Simulation summary

Q: What does r²SCAN on HSE06 geometries give for Nb on Hf's site next to a vacancy of O in monoclinic HfO2 (P21/c) (charge 0, spin 1/2, on the O site with 4 Hf at a mean 2.20 Å, about C1 symmetry, nucleus: Hf with 7 O at 2.04 to 2.24 Å, 3.56 Å from the atom with the most spin)?
A: The net unpaired spin inside the atomic Voronoi polyhedron is 0.003 electrons.

Q: What does r²SCAN on HSE06 geometries give for Pd on Si's site in 4H-SiC (P63mc) (4H polytype, charge +1, spin 1/2, on the hexagonal site of Si, about C3v symmetry, nucleus: Si with 4 C at 1.87 to 1.88 Å, 5.01 Å from the atom with the most spin, mean of 3 alike)?
A: The net unpaired spin inside the atomic Voronoi polyhedron is 0.014 electrons.